With HSE, we obtain for the (V_Si–V_N) defect complex in beta-N₄Si₃ (charge +1, spin 1, on the N site with 3 Si at a mean 1.73 Å, about C1 symmetry, nucleus: N with 2 Si at 1.71 to 1.72 Å, 3.02 Å from the atom with the most spin) a PAW-sphere p spin population of the atom of 0.508 electrons.